HSE06 run on BiAs₃Se₂Te₄, freestanding sheet finished: VBM depth below vacuum = 5.34 eV
PBEsol run on zinc-blende InSb (F-43m) (remark: doubtful) finished: ρ = 5.665 g/cm3 [experiment: density 5780 kg/m³ (zincblende, 298 K)]
PBE run on NiOs₃Sb₃As₅ (Pm) finished: mean bond length between the Os site and its 6 nearest neighbours = 2.564 Å
PBEsol run on InTaScC (P6₃mc), biaxially strained by -1.6% in the (0001) plane finished: lattice constant a = 3.155 Å, unit cell dimension c = 14.73 Å, ρ = 9.227 g/cm3, ⟨dNN⟩ = 2.390 Å, shortest center-to-vertex distance in the C coordination polyhedron = 2.149 Å, longest C–neighbour distance in the first coordination sphere = 2.230 Å
PBE run on ZnIn4SiN6 (Cm) finished: V/N = 14.0 A^3/atom
rigid-ion Morse (force field) run on cubic SnSrO₃ (Pm3̄m), ε = +2% along [001], all other strain components zero finished: ΔE vs. the undeformed cell = 4.511 meV/atom, longitudinal stress in uniaxial tension (+) or compression (−) = 5.169 GPa
PBE run on ScYTi₂O₆ (P3m1) finished: V/N = 11.4 A^3/atom
MACE-MPA-0+D3(BJ) (machine-learned potential) run on ordered W₀.₇₅Mo₀.₂₅Se₂ (Imm2) finished: V/N = 20.6 A^3/atom
LDA run on Al₂InAsSb₂ (P3m1) finished: ΔEf = -0.17 eV per atom
LDA run on ordered Zr₀.₂₅Ti₀.₇₅Si (Pm), biaxially strained by +0.5% in the (001) plane finished: density of states N(E) averaged over approximately EF ± 0.2 eV = 0.297 states/eV per atom, ΔE vs. the undeformed cell = 0.478 meV/atom, mean biaxial stress (tension positive) = 1.471 GPa
PBEsol run on Zn₂PbSeTe₂ (Imm2) (remark: doubtful) finished: electron band mass = 0.25 mₑ
PET-OMat-S (machine-learned potential) run on IrCoPt₂Si₈ (R3m) (remark: without LO-TO splitting) finished: highest phonon wavenumber at q = 0 (without LO–TO splitting) = 383 cm-1
r2SCAN run on CsCl-type CsH (Pm3̄m), +2.25% shear, axes [110] and [001] (remark: doubtful) finished: electron band mass = 0.39 mₑ
SCAN run on PbS₂ (I4/mcm), biaxially strained by +0.5% in the (100) plane finished: V/N = 23.6 A^3/atom
PET-OMat-S (machine-learned potential) run on Al₇LaN₈ (P4/mmm) finished: C44 = 29.14 GPa
PET-MAD-S 1.6 (machine-learned potential) run on TaTi₂ (P3m1) (remark: without LO-TO splitting) finished: highest phonon wavenumber at q = 0 (without LO–TO splitting) = 267 cm-1